DFT results

Crystal, System, Method, Remark, Result
"hydroxylated α-cristobalite SiO2(101) (single silanols, 4.9 OH/nm²)", "C atom (in C5H14InO; bonded to 3 H and C; one of 2 alike) of reacted InMe2(OiPr) (turned into C5H14InO (with H from the slab, on O)), coverage 0.61 per nm²", r²SCAN ΔSCF on r²SCAN+rVV10 geometries, not checked against measurements; other products may be lower, core-level C 1s binding-energy shift (relative to C bonded to 3 H and C in gaseous InMe2(OiPr)) 0.82 eV; initial-state part of the C 1s shift (relative to C bonded to 3 H and C in gaseous InMe2(OiPr)) 1.41 eV; final-state (screening) part of the C 1s shift (relative to C bonded to 3 H and C in gaseous InMe2(OiPr)) -0.59 eV
bare C54-TiSi2(001), "C atom (bonded to 3 C, and to Ti of the surface) of intact adsorbed Pt(MeCp)Me3, coverage 0.64 per nm²", RPBE ΔSCF on r²SCAN+rVV10 geometries, "not checked against measurements; the thin slab distorts; the surface is metastable, as it has a lower form; partly dissociated, with a bond stretched by over 18%; at best metastable, as a reacted form is lower", "core-level C 1s binding-energy shift (relative to C bonded to 3 C and Pt in gaseous Pt(MeCp)Me3, after adding the adsorbate-free surface's work function) -2.49 eV"
β-Si3N4(0001) slab terminated by 6.0 NH2 and 6.0 NH per square nanometer of surface, "C atom (in C8H11O2Si; bonded to 2 C and Si) of the adsorbed product of the step N-H* + SiPh(OMe)3 → N-SiPh(OMe)2* + MeOH, coverage 0.67 per nm²", r²SCAN ΔSCF on r²SCAN+rVV10 geometries, not checked against measurements; the product may have lower forms, core-level C 1s binding-energy shift (relative to C bonded to 2 C and Si in gaseous SiPh(OMe)3) -1.12 eV; initial-state part of the C 1s shift (relative to C bonded to 2 C and Si in gaseous SiPh(OMe)3) -0.30 eV; final-state (screening) part of the C 1s shift (relative to C bonded to 2 C and Si in gaseous SiPh(OMe)3) -0.82 eV
bare RuAl(110), "C atom (bonded to 3 H and O; C-O 1.42 Å; one of 3 alike) of intact adsorbed Ti(OMe)4, coverage 1.00 per nm²", r²SCAN ΔSCF on r²SCAN+rVV10 geometries, not checked against measurements, "core-level C 1s binding-energy shift (relative to C bonded to 3 H and O in gaseous Ti(OMe)4, after adding the adsorbate-free surface's work function) -1.29 eV; initial-state part of the C 1s shift (relative to C bonded to 3 H and O in gaseous Ti(OMe)4, after adding the adsorbate-free surface's work function) 0.87 eV; final-state (screening) part of the C 1s shift (relative to C bonded to 3 H and O in gaseous Ti(OMe)4, after adding the adsorbate-free surface's work function) -2.16 eV"
"Mo(110), with half a layer of O in threefold hollows (2×1)", "C atom (in C3H7Cl2Si; bonded to 2 H, C and Si) of reacted Si(nPr)Cl3 (split into C3H7Cl2Si (on O) and Cl (on Mo)), coverage 0.89 per nm²", PBEsol ΔSCF on r²SCAN+rVV10 geometries, not checked against measurements; other products may be lower, "core-level C 1s binding-energy shift (relative to C bonded to 2 H, C and Si in gaseous Si(nPr)Cl3, after adding the adsorbate-free surface's work function) -1.01 eV"
adsorbate-free Rh (111) facet, "C atom (in C8H24N4Ta; bonded to 3 H and N; one of 8 alike) of reacted Ta(NMe2)5 (split into C8H24N4Ta (on Rh) and C2H6N (on Rh)), coverage 1.01 per nm²", PBEsol ΔSCF on r²SCAN+rVV10 geometries, "not checked against measurements; other products may be lower; the hole is probably overscreened in this small cell; a charge-transfer final state, so the main line may lie higher", "C 1s CLS vs. C bonded to 3 H and N in gaseous pentakis(dimethylamido)tantalum(V), aligned to the vacuum level by adding the adsorbate-free slab's work function 0.42 eV"
"hydroxylated monoclinic HfO2(-111), with 2.3 terminal OH and 2.3 bridging OH per nm²", "C atom (bonded to 2 H and 2 C; one of 2 alike) of intact adsorbed butanal, coverage 0.76 per nm²", r²SCAN ΔSCF on r²SCAN+rVV10 geometries, not checked against measurements; a bond of the surface opens, "core-level C 1s binding-energy shift (relative to C bonded to 2 H and 2 C in gaseous butanal, 1.52 and 1.52 Å from its heavy neighbours) -1.18 eV; initial-state part of the C 1s shift (relative to C bonded to 2 H and 2 C in gaseous butanal, 1.52 and 1.52 Å from its heavy neighbours) -0.11 eV; final-state (screening) part of the C 1s shift (relative to C bonded to 2 H and 2 C in gaseous butanal, 1.52 and 1.52 Å from its heavy neighbours) -1.07 eV"
bare Ru(0001), "C atom (in C4H9S; bonded to 2 H and 2 C; one of 2 alike) of reacted BuSH (split into C4H9S (on Ru) and H (on Ru)), coverage 0.99 per nm²", r²SCAN ΔSCF on r²SCAN+rVV10 geometries, not checked against measurements; other products may be lower, "core-level C 1s binding-energy shift (relative to C bonded to 2 H and 2 C in gaseous BuSH, 1.52 and 1.53 Å from its heavy neighbours, after adding the adsorbate-free surface's work function) -1.14 eV; initial-state part of the C 1s shift (relative to C bonded to 2 H and 2 C in gaseous BuSH, 1.52 and 1.53 Å from its heavy neighbours, after adding the adsorbate-free surface's work function) 1.15 eV; final-state (screening) part of the C 1s shift (relative to C bonded to 2 H and 2 C in gaseous BuSH, 1.52 and 1.53 Å from its heavy neighbours, after adding the adsorbate-free surface's work function) -2.29 eV"